DFT results

Crystal & Case & Method & Remark & Result \\
\hline
substitutional Zn on the Al site at the 180° domain wall lying in the (11$\bar{2}$0) plane of wurtzite AlN & the armchair inversion boundary, charge -1, one defect per 107 Å² of wall, wall moving held flat & HSE06 on r2SCAN+rVV10 geometries & not checked against measurements & energy barrier for moving the defect-free domain wall over the same wall area 2.017 eV \\
the gas-phase dissociation RuFCl2 → RuCl2 + F & - & B2GP-PLYP-D3(BJ)//ωB97X-D3(BJ) & not checked against measurements; an electronic state is unsure & bond dissociation energy at 0 K 3.24 eV \\
Si2H6 adsorbed on Mo(110), with half a layer of O in threefold hollows (2×1) & coverage 0.89 per nm², intact & r2SCAN+rVV10 & partly dissociated, with a bond stretched by over 18% & shortest Si(adsorbate)-Mo(surface) bond length 2.56 Å; shortest H(adsorbate)-Mo(surface) bond length 1.87 Å; largest Δd(Si-Si) on adsorption 0.486 Å; largest Δr(Si–H) upon adsorption 0.240 Å \\
Zn/Ti co-substituted wurtzite GaN with cation-site fractions of 16.7% Zn and 16.7% Ti & stress-free, one quasi-random Ga32Zn8Ti8N48 cell, single domain & DFT-LDA & not checked against measurements & elastic constant C$_{11}$ 317 GPa; elastic constant C$_{12}$ 143 GPa; elastic constant C$_{13}$ 120 GPa; elastic constant C$_{33}$ 324 GPa; elastic constant C$_{44}$ 78 GPa \\